Relaxed structures from a DFT study of these cases:
- a 2-atom Pd cluster on monolayer MoTe2
- a single Pd adatom on monolayer MoTe2
- a 3-atom Pd cluster on monolayer MoTe2
- a 4-atom Pd cluster on monolayer MoTe2
- a 5-atom Pd cluster on monolayer MoTe2
- a 6-atom Pd cluster on monolayer MoTe2

They can include metastable forms and reference structures, such as a clean host or a free molecule. Learned potentials proposed many of the starting structures, and made any amorphous part.

A slab (Mo16PdTe32), relaxed in r2SCAN+rVV10:
49
Lattice="14.1584 0 0 7.0792 12.2615 0 0 0 22.1" pbc="T T F"
Te 5.302 1.019 1.974
Te 8.856 1.019 1.977
Te 3.534 4.083 1.974
Te 7.079 4.087 1.987
Te 10.624 4.083 1.975
Te 14.158 4.085 1.99
Te 5.311 7.16 1.976
Te 8.849 7.16 1.975
Te 12.39 7.153 1.98
Te 15.925 7.154 1.98
Te 10.616 10.219 1.989
Te 14.158 10.215 1.98
Te 17.701 10.22 1.988
Te 1.739 1.004 2.079
Te 12.42 1.004 2.08
Te 7.08 10.254 2.08
Mo 7.078 0.006 3.767
Mo 5.303 3.061 3.774
Mo 8.855 3.062 3.775
Mo 12.383 3.102 3.8
Mo 15.934 3.103 3.798
Mo 3.544 6.127 3.767
Mo 7.08 6.138 3.775
Mo 10.614 6.128 3.768
Mo 14.157 6.13 3.779
Mo 8.878 9.173 3.8
Mo 12.387 9.195 3.778
Mo 15.93 9.197 3.778
Mo 19.439 9.174 3.799
Mo 10.654 12.248 3.799
Mo 17.664 12.247 3.799
Mo 0.001 0 3.921
Te 5.342 1.027 5.581
Te 8.816 1.026 5.58
Te 1.92 1.108 5.643
Te 12.24 1.109 5.644
Te 3.56 4.113 5.581
Te 7.079 4.087 5.562
Te 10.598 4.114 5.582
Te 14.159 4.104 5.593
Te 5.297 7.122 5.58
Te 8.862 7.121 5.582
Te 12.387 7.152 5.568
Te 15.93 7.152 5.566
Te 7.08 10.046 5.644
Te 10.633 10.209 5.593
Te 14.158 10.219 5.566
Te 17.683 10.209 5.593
Pd 0.001 0.001 6.884

A slab (Mo16PdTe32), relaxed in PBEsol:
49
Lattice="13.9651 0 0 6.9826 12.0942 0 0 0 21.7983" pbc="T T F"
Te 5.231 1.006 1.915
Te 8.734 1.005 1.915
Te 3.486 4.027 1.914
Te 6.983 4.032 1.928
Te 10.479 4.027 1.915
Te 13.965 4.029 1.926
Te 5.238 7.061 1.915
Te 8.727 7.061 1.915
Te 12.223 7.057 1.921
Te 15.708 7.056 1.921
Te 10.472 10.08 1.926
Te 13.965 10.075 1.921
Te 17.459 10.08 1.926
Te 1.712 0.988 2.023
Te 12.254 0.988 2.023
Te 6.983 10.118 2.023
Mo 6.982 0.007 3.714
Mo 5.229 3.019 3.724
Mo 8.736 3.019 3.724
Mo 12.215 3.064 3.747
Mo 15.715 3.064 3.746
Mo 3.497 6.044 3.714
Mo 10.468 6.044 3.714
Mo 13.965 6.043 3.727
Mo 6.983 6.056 3.724
Mo 8.761 9.047 3.747
Mo 19.169 9.047 3.747
Mo 12.216 9.073 3.727
Mo 15.715 9.073 3.727
Mo 10.511 12.078 3.747
Mo 17.42 12.078 3.747
Mo 0 0 3.877
Te 5.27 1.012 5.538
Te 8.695 1.012 5.538
Te 6.983 4.031 5.518
Te 3.511 4.058 5.538
Te 10.454 4.059 5.538
Te 5.223 7.024 5.538
Te 8.742 7.024 5.538
Te 12.218 7.054 5.521
Te 15.713 7.054 5.521
Te 13.965 10.08 5.521
Te 1.904 1.099 5.594
Te 12.062 1.099 5.595
Te 13.965 4.048 5.552
Te 6.983 9.896 5.594
Te 10.488 10.07 5.552
Te 17.442 10.07 5.552
Pd 0 0 6.841

A slab (Mo16PdTe32), relaxed in rev-vdW-DF2:
49
Lattice="14.1524 0 0 7.0762 12.2564 0 0 0 22.0907" pbc="T T F"
Te 5.301 1.019 1.959
Te 8.851 1.018 1.959
Te 3.533 4.082 1.959
Te 7.076 4.086 1.973
Te 10.62 4.082 1.959
Te 14.152 4.083 1.971
Te 5.308 7.156 1.959
Te 8.845 7.156 1.959
Te 12.386 7.151 1.966
Te 15.919 7.151 1.966
Te 10.612 10.215 1.971
Te 14.152 10.211 1.966
Te 17.693 10.215 1.971
Te 1.738 1.003 2.066
Te 12.414 1.003 2.066
Te 7.076 10.25 2.066
Mo 7.076 0.007 3.766
Mo 5.299 3.059 3.774
Mo 8.854 3.059 3.774
Mo 12.379 3.104 3.797
Mo 15.926 3.104 3.797
Mo 3.544 6.125 3.766
Mo 7.076 6.138 3.774
Mo 10.608 6.125 3.766
Mo 14.152 6.124 3.778
Mo 8.877 9.168 3.797
Mo 12.38 9.194 3.777
Mo 15.925 9.194 3.777
Mo 19.427 9.168 3.797
Mo 10.651 12.241 3.797
Mo 17.654 12.24 3.797
Mo 0 0 3.924
Te 5.34 1.025 5.595
Te 8.812 1.025 5.595
Te 3.558 4.112 5.595
Te 7.076 4.085 5.574
Te 10.595 4.112 5.595
Te 14.153 4.102 5.608
Te 5.294 7.119 5.595
Te 8.858 7.12 5.595
Te 12.382 7.149 5.578
Te 15.923 7.149 5.578
Te 10.629 10.205 5.607
Te 14.152 10.215 5.578
Te 17.676 10.205 5.608
Te 1.921 1.109 5.65
Te 12.231 1.109 5.65
Te 7.076 10.038 5.65
Pd 0 0 6.928

A slab (Mo16Pd2Te32), relaxed in r2SCAN+rVV10:
50
Lattice="14.1584 0 0 7.0792 12.2615 0 0 0 22.1" pbc="T T F"
Te 5.307 1.027 1.987
Te 8.851 1.028 1.985
Te 3.512 4.068 2.047
Te 7.08 4.079 1.981
Te 10.647 4.067 2.048
Te 5.305 7.141 1.981
Te 8.854 7.141 1.981
Te 12.377 7.161 1.957
Te 15.939 7.16 1.957
Te 7.08 10.214 1.961
Te 10.614 10.224 1.962
Te 14.157 10.229 1.974
Te 17.702 10.224 1.964
Te 1.769 1.045 2.053
Te 12.39 1.045 2.052
Te 14.159 4.069 2.121
Mo 7.08 0.009 3.777
Mo 5.328 3.063 3.793
Mo 8.831 3.062 3.793
Mo 7.079 6.12 3.776
Mo 10.629 6.149 3.788
Mo 17.687 6.149 3.787
Mo 14.158 6.232 3.773
Mo 5.311 9.195 3.761
Mo 8.848 9.197 3.761
Mo 12.375 9.195 3.756
Mo 15.938 9.194 3.755
Mo 7.078 12.214 3.796
Mo 10.642 12.237 3.787
Mo 17.675 12.24 3.786
Mo 1.804 3.051 3.892
Mo 12.357 3.05 3.893
Te 14.158 10.217 5.545
Te 1.779 0.863 5.626
Te 12.38 0.863 5.627
Te 5.316 1.015 5.58
Te 8.842 1.014 5.581
Te 7.079 4.092 5.588
Te 3.657 4.151 5.645
Te 10.503 4.151 5.644
Te 14.159 4.268 5.604
Te 5.318 7.166 5.564
Te 8.841 7.168 5.564
Te 12.376 7.199 5.58
Te 15.94 7.197 5.58
Te 7.08 10.163 5.574
Te 10.628 10.192 5.566
Te 17.689 10.192 5.563
Pd 12.436 3.029 6.962
Pd 15.882 3.03 6.962

A slab (Mo16Pd2Te32), relaxed in r2SCAN+rVV10:
50
Lattice="14.1584 0 0 7.0792 12.2615 0 0 0 22.1" pbc="T T F"
Te 8.858 1.027 1.956
Te 12.396 1.021 1.961
Te 7.047 4.072 2.049
Te 10.607 4.089 1.981
Te 14.158 4.087 1.959
Te 5.314 7.149 1.983
Te 15.933 7.146 1.961
Te 8.841 7.157 1.978
Te 12.381 7.162 1.981
Te 7.085 10.216 1.984
Te 14.159 10.207 1.956
Te 17.707 10.213 1.972
Te 10.616 10.254 2.048
Te 1.792 1.01 2.054
Te 5.292 1.032 2.126
Te 3.561 4.074 2.055
Mo 10.622 0.011 3.754
Mo 8.86 3.046 3.788
Mo 12.391 3.066 3.759
Mo 15.886 3.089 3.796
Mo 7.087 6.149 3.791
Mo 10.609 6.136 3.775
Mo 14.16 6.128 3.759
Mo 17.69 6.163 3.785
Mo 5.318 9.191 3.775
Mo 8.837 9.18 3.791
Mo 12.411 9.196 3.787
Mo 15.92 9.188 3.754
Mo 14.243 12.212 3.776
Mo 21.206 12.253 3.785
Mo 5.313 3.102 3.897
Mo 10.589 12.24 3.896
Te 17.697 10.219 5.543
Te 5.463 0.933 5.613
Te 8.894 1.01 5.581
Te 12.361 1.026 5.564
Te 1.625 1.094 5.629
Te 10.637 4.086 5.563
Te 14.11 4.115 5.575
Te 3.404 4.176 5.63
Te 7.2 4.162 5.647
Te 12.399 7.137 5.562
Te 5.307 7.162 5.579
Te 8.853 7.15 5.588
Te 15.91 7.175 5.564
Te 10.615 10.076 5.647
Te 7.07 10.215 5.579
Te 14.19 10.185 5.581
Pd 3.525 0.041 6.957
Pd 5.265 3.057 6.957

A slab (Mo16Pd2Te32), relaxed in r2SCAN+rVV10:
50
Lattice="14.1584 0 0 7.0792 12.2615 0 0 0 22.1" pbc="T T F"
Te 1.76 1.033 1.968
Te 5.327 1.002 1.962
Te 8.858 1.016 1.989
Te 12.391 1.038 1.998
Te 3.553 4.081 1.99
Te 7.105 4.081 1.962
Te 10.634 4.08 1.987
Te 5.295 7.156 1.969
Te 8.841 7.153 1.967
Te 7.068 10.225 1.989
Te 10.614 10.225 1.966
Te 14.173 10.207 1.988
Te 17.685 10.207 1.998
Te 14.154 4.138 2.093
Te 12.409 7.141 2.079
Te 15.882 7.13 2.092
Mo 0.007 0.011 3.783
Mo 3.53 0.012 3.757
Mo 1.798 3.04 3.79
Mo 5.353 3.04 3.751
Mo 8.866 3.069 3.779
Mo 12.365 3.062 3.817
Mo 3.573 6.121 3.793
Mo 7.064 6.133 3.757
Mo 10.565 6.11 3.786
Mo 5.304 9.185 3.783
Mo 8.848 9.197 3.768
Mo 15.922 9.214 3.818
Mo 12.378 9.253 3.785
Mo 14.164 12.245 3.778
Mo 17.707 12.255 3.782
Mo 14.14 6.142 3.937
Te 1.786 1.008 5.583
Te 5.317 1.012 5.556
Te 8.852 1.02 5.567
Te 12.384 1 5.589
Te 3.601 4.056 5.553
Te 7.092 4.085 5.556
Te 10.607 4.09 5.602
Te 5.331 7.147 5.583
Te 8.798 7.156 5.566
Te 12.174 7.277 5.618
Te 7.08 10.218 5.566
Te 14.151 10.226 5.6
Te 17.715 10.231 5.59
Te 10.59 10.261 5.567
Te 14.2 3.965 5.681
Te 16.056 7.178 5.683
Pd 14.008 6.219 6.947
Pd 16.19 4.839 7.402

A slab (Mo16Pd2Te32), relaxed in PBEsol:
50
Lattice="13.9651 0 0 6.9826 12.0942 0 0 0 21.7983" pbc="T T F"
Te 1.736 1.02 1.905
Te 5.256 0.988 1.899
Te 8.738 1.002 1.927
Te 12.222 1.025 1.937
Te 3.504 4.026 1.931
Te 7.009 4.024 1.9
Te 10.491 4.023 1.924
Te 5.221 7.058 1.906
Te 8.719 7.055 1.903
Te 6.971 10.085 1.928
Te 10.469 10.087 1.903
Te 13.981 10.066 1.925
Te 17.443 10.066 1.937
Te 13.96 4.086 2.035
Te 12.241 7.043 2.023
Te 15.661 7.03 2.034
Mo 0.008 0.011 3.73
Mo 3.482 0.013 3.702
Mo 1.773 2.998 3.739
Mo 5.283 2.997 3.699
Mo 8.746 3.027 3.726
Mo 3.525 6.037 3.742
Mo 6.967 6.048 3.703
Mo 10.417 6.023 3.733
Mo 5.231 9.059 3.731
Mo 8.728 9.071 3.714
Mo 12.21 9.132 3.733
Mo 13.971 12.077 3.725
Mo 17.465 12.088 3.729
Mo 12.196 3.021 3.767
Mo 15.704 9.088 3.767
Mo 13.945 6.059 3.894
Te 1.763 0.992 5.541
Te 5.245 0.996 5.512
Te 8.73 1.006 5.523
Te 12.216 0.985 5.546
Te 3.556 3.998 5.508
Te 6.997 4.03 5.513
Te 5.261 7.05 5.541
Te 8.674 7.059 5.523
Te 6.984 10.078 5.522
Te 10.443 10.124 5.524
Te 17.474 10.092 5.547
Te 14.01 3.9 5.642
Te 10.462 4.034 5.56
Te 15.848 7.081 5.645
Te 11.99 7.188 5.572
Te 13.958 10.086 5.558
Pd 13.807 6.139 6.903
Pd 15.979 4.775 7.357

A slab (Mo16Pd2Te32), relaxed in rev-vdW-DF2:
50
Lattice="14.1524 0 0 7.0762 12.2564 0 0 0 22.0907" pbc="T T F"
Te 1.761 1.029 1.949
Te 5.324 1.003 1.947
Te 7.101 4.079 1.948
Te 10.61 10.221 1.95
Te 8.854 1.016 1.974
Te 12.385 1.036 1.98
Te 3.552 4.08 1.973
Te 10.628 4.078 1.969
Te 8.837 7.149 1.951
Te 5.295 7.152 1.951
Te 7.066 10.22 1.974
Te 14.166 10.204 1.97
Te 17.679 10.204 1.979
Te 14.147 4.134 2.073
Te 12.402 7.139 2.062
Te 15.878 7.129 2.071
Mo 0.008 0.012 3.781
Mo 3.529 0.011 3.757
Mo 1.796 3.038 3.786
Mo 5.349 3.04 3.752
Mo 8.862 3.068 3.779
Mo 12.359 3.06 3.815
Mo 3.572 6.12 3.789
Mo 7.062 6.13 3.758
Mo 10.561 6.106 3.785
Mo 5.301 9.181 3.782
Mo 8.847 9.192 3.768
Mo 15.915 9.212 3.814
Mo 12.374 9.25 3.784
Mo 14.157 12.24 3.778
Mo 17.7 12.249 3.781
Mo 14.135 6.139 3.932
Te 1.785 1.007 5.596
Te 5.313 1.012 5.572
Te 8.848 1.019 5.582
Te 12.38 1 5.603
Te 3.59 4.06 5.565
Te 7.088 4.084 5.573
Te 10.604 4.088 5.617
Te 5.329 7.144 5.598
Te 8.796 7.153 5.583
Te 12.175 7.271 5.627
Te 7.077 10.214 5.579
Te 14.146 10.221 5.614
Te 17.707 10.226 5.604
Te 10.586 10.256 5.583
Te 14.196 3.961 5.688
Te 16.05 7.177 5.69
Pd 14.009 6.211 6.993
Pd 16.194 4.803 7.478

A slab (Mo16Pd3Te32), relaxed in r2SCAN+rVV10:
51
Lattice="14.1584 0 0 7.0792 12.2615 0 0 0 22.1" pbc="T T F"
Te 1.783 0.975 1.969
Te 5.307 1.023 2.024
Te 8.851 1.023 2.024
Te 12.375 0.975 1.968
Te 3.587 4.099 1.969
Te 7.079 4.09 1.998
Te 10.571 4.099 1.969
Te 14.158 4.087 2.019
Te 5.308 7.152 2.029
Te 8.85 7.152 2.029
Te 12.355 7.188 1.969
Te 15.962 7.188 1.969
Te 7.079 10.219 2.029
Te 10.617 10.217 1.999
Te 14.158 10.215 2.024
Te 17.7 10.216 1.998
Mo 1.887 2.998 3.733
Mo 12.271 2.998 3.733
Mo 14.158 6.266 3.734
Mo 7.079 0 3.807
Mo 14.159 0.034 3.805
Mo 5.32 3.093 3.805
Mo 8.838 3.093 3.805
Mo 7.079 6.112 3.812
Mo 10.648 6.114 3.805
Mo 17.669 6.114 3.805
Mo 8.865 9.206 3.812
Mo 12.36 9.192 3.805
Mo 15.957 9.192 3.805
Mo 19.451 9.206 3.812
Mo 10.601 12.239 3.805
Mo 17.716 12.239 3.805
Te 14.158 4.087 5.262
Te 1.775 1 5.633
Te 5.303 1.026 5.585
Te 8.856 1.026 5.585
Te 12.383 1 5.633
Te 3.561 4.094 5.633
Te 7.079 4.088 5.62
Te 10.598 4.093 5.633
Te 5.303 7.149 5.589
Te 8.855 7.149 5.589
Te 12.372 7.168 5.633
Te 15.945 7.168 5.633
Te 7.079 10.225 5.589
Te 10.618 10.218 5.62
Te 14.159 10.211 5.585
Te 17.698 10.218 5.62
Pd 12.704 3.247 7.129
Pd 15.614 3.248 7.127
Pd 14.159 5.768 7.127

A slab (Mo16Pd3Te32), relaxed in r2SCAN+rVV10:
51
Lattice="14.1584 0 0 7.0792 12.2615 0 0 0 22.1" pbc="T T F"
Te 1.783 0.975 1.972
Te 5.31 1.022 2.02
Te 8.851 1.023 2.021
Te 12.376 0.976 1.973
Te 3.586 4.099 1.97
Te 7.08 4.089 1.999
Te 10.573 4.099 1.973
Te 14.158 4.087 2.02
Te 5.308 7.152 2.026
Te 8.849 7.152 2.027
Te 12.354 7.187 1.971
Te 15.962 7.186 1.97
Te 7.079 10.218 2.027
Te 10.618 10.218 1.999
Te 14.158 10.218 2.02
Te 17.7 10.217 2
Mo 1.879 3.002 3.735
Mo 12.279 3.002 3.737
Mo 14.158 6.258 3.734
Mo 7.08 0.001 3.806
Mo 14.158 0.027 3.806
Mo 5.319 3.086 3.803
Mo 8.839 3.086 3.805
Mo 7.078 6.115 3.81
Mo 10.643 6.117 3.806
Mo 17.673 6.117 3.804
Mo 8.864 9.205 3.81
Mo 12.366 9.195 3.804
Mo 15.951 9.193 3.803
Mo 19.454 9.203 3.811
Mo 10.607 12.242 3.804
Mo 17.711 12.243 3.805
Te 14.16 4.089 5.279
Te 1.776 1 5.63
Te 5.306 1.025 5.587
Te 8.854 1.025 5.588
Te 12.382 0.998 5.631
Te 3.562 4.092 5.63
Te 7.078 4.086 5.616
Te 10.595 4.093 5.631
Te 5.304 7.149 5.591
Te 8.852 7.151 5.59
Te 12.374 7.168 5.63
Te 15.943 7.169 5.63
Te 7.079 10.222 5.59
Te 10.62 10.219 5.617
Te 14.159 10.213 5.587
Te 17.696 10.217 5.616
Pd 12.691 3.24 7.13
Pd 15.622 3.242 7.136
Pd 14.159 5.775 7.14

A slab (Mo16Pd3Te32), relaxed in r2SCAN+rVV10:
51
Lattice="14.1584 0 0 7.0792 12.2615 0 0 0 22.1" pbc="T T F"
Te 1.768 1.019 1.997
Te 5.309 1.019 2.024
Te 8.852 1.02 1.999
Te 12.387 1.024 2.031
Te 10.605 4.044 1.971
Te 14.172 4.039 1.962
Te 3.537 4.088 2.024
Te 7.081 4.088 2.025
Te 5.311 7.156 1.998
Te 8.804 7.162 1.972
Te 12.387 7.153 2.021
Te 15.978 7.165 1.962
Te 7.08 10.217 2.028
Te 17.697 10.218 2.03
Te 10.588 10.252 1.973
Te 14.189 10.252 1.971
Mo 10.502 6.062 3.74
Mo 14.282 6.06 3.726
Mo 12.39 9.331 3.74
Mo 0.018 0.009 3.811
Mo 10.601 0.009 3.813
Mo 8.869 3.042 3.805
Mo 15.905 3.042 3.802
Mo 5.31 3.064 3.807
Mo 12.39 3.103 3.804
Mo 7.068 6.158 3.806
Mo 17.707 6.162 3.803
Mo 5.31 9.177 3.812
Mo 8.877 9.18 3.804
Mo 15.898 9.176 3.803
Mo 10.59 12.259 3.806
Mo 14.187 12.258 3.805
Te 12.4 7.145 5.261
Te 1.768 1.024 5.619
Te 5.31 1.015 5.586
Te 8.848 1.022 5.62
Te 12.39 1.031 5.587
Te 3.531 4.092 5.581
Te 7.085 4.09 5.585
Te 10.614 4.06 5.636
Te 14.164 4.072 5.632
Te 5.307 7.153 5.619
Te 8.823 7.164 5.636
Te 15.945 7.155 5.631
Te 7.085 10.215 5.59
Te 10.596 10.235 5.636
Te 14.179 10.236 5.635
Te 17.69 10.212 5.588
Pd 10.921 6.318 7.113
Pd 12.375 8.842 7.112
Pd 13.829 6.316 7.152

A slab (Mo16Pd3Te32, net moment 2 μB), relaxed in r2SCAN+rVV10:
51
Lattice="14.1584 0 0 7.0792 12.2615 0 0 0 22.1" pbc="T T F"
Te 7.084 4.005 1.786
Te 5.241 7.198 1.786
Te 1.768 1.019 1.95
Te 5.307 0.989 1.911
Te 3.543 4.089 1.942
Te 14.155 4.087 1.95
Te 15.898 7.167 1.91
Te 14.16 10.219 1.93
Te 8.878 1.043 1.969
Te 12.42 1.04 1.978
Te 10.649 4.164 1.99
Te 8.814 7.132 1.982
Te 12.353 7.137 2
Te 7.16 10.206 1.99
Te 10.588 10.195 2
Te 17.731 10.233 1.969
Mo 6.891 6.022 3.522
Mo 3.545 0.031 3.743
Mo 7.074 -0.001 3.726
Mo 5.372 3.042 3.68
Mo 8.843 3.138 3.727
Mo 15.921 3.062 3.738
Mo 14.187 6.12 3.743
Mo 17.709 6.196 3.68
Mo 5.37 9.155 3.727
Mo 15.925 9.192 3.726
Mo 0.029 0.005 3.776
Mo 10.652 0.019 3.758
Mo 12.408 3.088 3.776
Mo 10.565 6.159 3.811
Mo 8.847 9.136 3.81
Mo 12.411 9.209 3.757
Pd 8.429 6.91 5.342
Te 5.334 1.056 5.523
Te 8.848 1.056 5.507
Te 3.584 4.113 5.455
Te 7.087 4.149 5.492
Te 5.367 7.128 5.491
Te 15.97 7.157 5.523
Te 14.201 10.242 5.539
Te 17.728 10.2 5.507
Te 1.794 1.043 5.56
Te 12.406 1.032 5.565
Te 10.601 4.103 5.598
Te 14.189 4.098 5.56
Te 12.465 7.202 5.553
Te 7.084 10.195 5.598
Te 10.7 10.259 5.553
Pd 10.465 6.408 6.982
Pd 9.012 8.925 6.982
Te 8.369 6.876 8.351

A slab (Mo16Pd3Te32, net moment 2 μB), relaxed in r2SCAN+rVV10:
51
Lattice="14.1584 0 0 7.0792 12.2615 0 0 0 22.1" pbc="T T F"
Te 1.78 1.016 1.984
Te 5.308 1.025 2.006
Te 8.838 1.026 1.995
Te 12.387 1.009 2.005
Te 3.548 4.088 2
Te 7.08 4.089 2.01
Te 10.603 4.096 1.982
Te 14.168 4.095 2.005
Te 5.31 7.152 2.014
Te 8.848 7.152 2.01
Te 12.38 7.161 1.995
Te 15.937 7.16 1.991
Te 7.083 10.21 2.001
Te 10.616 10.218 2.007
Te 14.158 10.218 2.009
Te 17.696 10.206 1.992
Mo 3.534 0.004 3.797
Mo 7.078 0.005 3.798
Mo 1.79 3.044 3.789
Mo 5.31 3.068 3.802
Mo 8.858 3.067 3.798
Mo 12.364 3.079 3.771
Mo 7.082 6.129 3.805
Mo 10.621 6.123 3.798
Mo 17.689 6.128 3.8
Mo 14.161 6.164 3.783
Mo 8.848 9.194 3.803
Mo 12.383 9.195 3.799
Mo 15.936 9.192 3.798
Mo 19.465 9.205 3.801
Mo 17.67 12.242 3.783
Mo 7.108 12.255 3.79
Te 12.384 1.02 5.524
Te 14.158 4.092 5.524
Te 1.772 1.021 5.607
Te 5.307 1.022 5.594
Te 8.848 1.022 5.594
Te 3.538 4.084 5.597
Te 7.085 4.084 5.596
Te 10.628 4.082 5.603
Te 8.854 7.149 5.596
Te 5.306 7.154 5.591
Te 12.389 7.153 5.594
Te 15.926 7.155 5.598
Te 7.081 10.221 5.597
Te 10.617 10.221 5.594
Te 14.159 10.218 5.588
Te 17.695 10.218 5.598
Pd 12.634 1.458 7.974
Pd 13.908 3.67 7.975
Pd 13.387 2.495 10.179

A slab (Mo16Pd3Te32), relaxed in PBEsol:
51
Lattice="13.9651 0 0 6.9826 12.0942 0 0 0 21.7983" pbc="T T F"
Te 1.758 0.962 1.905
Te 12.207 0.962 1.904
Te 3.537 4.043 1.905
Te 6.982 4.031 1.935
Te 10.428 4.044 1.904
Te 12.186 7.089 1.905
Te 15.745 7.089 1.905
Te 10.474 10.079 1.935
Te 17.457 10.079 1.935
Te 5.234 1.01 1.962
Te 8.732 1.01 1.962
Te 13.965 4.032 1.99
Te 5.234 7.053 1.967
Te 8.731 7.053 1.967
Te 6.982 10.082 1.967
Te 13.965 10.075 1.962
Mo 1.877 2.947 3.691
Mo 12.088 2.947 3.691
Mo 13.965 6.199 3.691
Mo 6.983 0 3.753
Mo 13.965 0.036 3.753
Mo 5.246 3.052 3.752
Mo 8.719 3.052 3.752
Mo 6.982 6.027 3.756
Mo 10.505 6.029 3.753
Mo 17.425 6.029 3.753
Mo 8.746 9.081 3.756
Mo 12.19 9.064 3.752
Mo 15.74 9.064 3.752
Mo 19.184 9.081 3.756
Mo 10.454 12.072 3.752
Mo 17.477 12.072 3.752
Te 13.965 4.031 5.205
Te 5.23 1.012 5.539
Te 8.735 1.012 5.539
Te 5.232 7.052 5.543
Te 8.733 7.052 5.543
Te 6.982 10.084 5.543
Te 13.965 10.071 5.539
Te 1.751 0.977 5.597
Te 12.214 0.978 5.597
Te 3.52 4.042 5.597
Te 6.983 4.03 5.575
Te 10.445 4.042 5.597
Te 12.195 7.076 5.597
Te 15.735 7.075 5.597
Te 10.475 10.079 5.575
Te 17.456 10.079 5.575
Pd 12.519 3.196 7.08
Pd 15.412 3.196 7.078
Pd 13.965 5.703 7.078

A slab (Mo16Pd3Te32), relaxed in rev-vdW-DF2:
51
Lattice="14.1524 0 0 7.0762 12.2564 0 0 0 22.0907" pbc="T T F"
Te 1.782 0.977 1.952
Te 5.304 1.023 2.005
Te 8.848 1.023 2.005
Te 12.37 0.977 1.952
Te 3.583 4.097 1.952
Te 7.076 4.088 1.979
Te 10.569 4.097 1.952
Te 14.152 4.085 2.018
Te 5.306 7.149 2.012
Te 8.847 7.149 2.012
Te 12.351 7.183 1.952
Te 15.954 7.183 1.952
Te 7.076 10.216 2.012
Te 10.613 10.213 1.979
Te 14.152 10.21 2.005
Te 17.692 10.213 1.979
Mo 1.888 2.995 3.738
Mo 12.264 2.995 3.738
Mo 14.152 6.266 3.738
Mo 7.076 0 3.803
Mo 14.152 0.035 3.803
Mo 5.318 3.091 3.802
Mo 8.835 3.091 3.802
Mo 7.076 6.108 3.809
Mo 10.645 6.111 3.803
Mo 17.66 6.111 3.803
Mo 8.863 9.202 3.809
Mo 12.355 9.188 3.802
Mo 15.95 9.188 3.802
Mo 19.442 9.202 3.809
Mo 10.596 12.234 3.802
Mo 17.709 12.234 3.802
Te 14.152 4.085 5.289
Te 1.776 0.998 5.647
Te 5.302 1.025 5.596
Te 8.851 1.025 5.596
Te 12.377 0.999 5.647
Te 3.561 4.091 5.647
Te 7.076 4.085 5.633
Te 10.591 4.091 5.647
Te 5.302 7.146 5.602
Te 8.851 7.146 5.602
Te 12.367 7.167 5.647
Te 15.938 7.167 5.647
Te 7.076 10.22 5.602
Te 10.615 10.214 5.633
Te 14.152 10.207 5.596
Te 17.69 10.214 5.633
Pd 12.688 3.24 7.185
Pd 15.618 3.24 7.184
Pd 14.152 5.778 7.184

A slab (Mo16Pd3Te32, net moment 1.5 μB), relaxed in PBEsol:
51
Lattice="13.9651 0 0 6.9826 12.0942 0 0 0 21.7983" pbc="T T F"
Te 1.755 1.003 1.921
Te 5.234 1.011 1.944
Te 8.717 1.014 1.933
Te 12.219 0.995 1.949
Te 3.499 4.032 1.94
Te 6.985 4.032 1.949
Te 10.46 4.04 1.921
Te 13.976 4.039 1.949
Te 8.729 7.053 1.949
Te 12.209 7.062 1.933
Te 15.719 7.063 1.928
Te 6.986 10.071 1.94
Te 10.47 10.079 1.944
Te 13.965 10.079 1.947
Te 17.454 10.068 1.928
Te 5.237 7.055 1.954
Mo 3.484 0.004 3.745
Mo 6.981 0.006 3.744
Mo 1.768 2.998 3.74
Mo 5.238 3.026 3.75
Mo 8.74 3.026 3.748
Mo 12.193 3.039 3.723
Mo 10.478 6.036 3.747
Mo 17.445 6.045 3.748
Mo 13.967 6.084 3.731
Mo 8.727 9.069 3.75
Mo 12.213 9.069 3.745
Mo 15.719 9.066 3.744
Mo 19.198 9.082 3.748
Mo 7.015 12.087 3.74
Mo 17.425 12.074 3.732
Mo 6.986 6.045 3.752
Te 5.234 1.007 5.55
Te 12.215 1.004 5.481
Te 13.966 4.038 5.481
Te 5.233 7.057 5.546
Te 10.473 10.082 5.55
Te 13.965 10.079 5.542
Te 1.749 1.006 5.57
Te 8.726 1.007 5.552
Te 3.492 4.029 5.555
Te 6.989 4.028 5.553
Te 10.485 4.025 5.568
Te 8.734 7.051 5.552
Te 12.219 7.058 5.552
Te 15.709 7.06 5.555
Te 6.985 10.079 5.555
Te 17.451 10.078 5.555
Pd 12.421 1.45 7.923
Pd 13.685 3.641 7.924
Pd 13.174 2.475 10.095

A slab (Mo16Pd3Te32, net moment 1.8 μB), relaxed in rev-vdW-DF2:
51
Lattice="14.1524 0 0 7.0762 12.2564 0 0 0 22.0907" pbc="T T F"
Te 1.781 1.015 1.963
Te 5.305 1.024 1.988
Te 8.836 1.025 1.979
Te 12.379 1.01 1.991
Te 3.548 4.088 1.983
Te 7.078 4.086 1.992
Te 10.6 4.094 1.965
Te 14.161 4.095 1.991
Te 8.846 7.147 1.992
Te 5.306 7.15 1.999
Te 12.375 7.155 1.978
Te 15.929 7.156 1.976
Te 7.079 10.203 1.982
Te 10.61 10.214 1.988
Te 14.153 10.214 1.992
Te 17.688 10.204 1.976
Mo 3.532 0.003 3.794
Mo 7.075 0.006 3.795
Mo 1.792 3.04 3.785
Mo 5.308 3.066 3.8
Mo 8.854 3.066 3.797
Mo 12.358 3.079 3.772
Mo 7.079 6.127 3.802
Mo 10.617 6.119 3.797
Mo 17.68 6.126 3.801
Mo 14.155 6.163 3.785
Mo 8.844 9.19 3.799
Mo 12.377 9.191 3.795
Mo 15.929 9.188 3.796
Mo 19.456 9.203 3.8
Mo 7.108 12.249 3.785
Mo 17.662 12.237 3.786
Te 12.385 1.019 5.537
Te 14.156 4.086 5.536
Te 1.771 1.02 5.62
Te 5.304 1.021 5.607
Te 8.841 1.022 5.61
Te 3.536 4.081 5.611
Te 7.082 4.083 5.61
Te 10.621 4.081 5.62
Te 8.85 7.146 5.61
Te 5.305 7.151 5.605
Te 12.381 7.153 5.609
Te 15.92 7.154 5.614
Te 7.08 10.218 5.611
Te 10.613 10.216 5.607
Te 14.151 10.214 5.6
Te 17.686 10.212 5.614
Pd 12.602 1.462 8.004
Pd 13.883 3.686 8.004
Pd 13.392 2.487 10.209
